First-principles data

Formula & Symmetry & Method & Calculated bandgap energy [eV] \\
\hline
SrAuBi & P-6m2 & HLE17 & 0.0 \\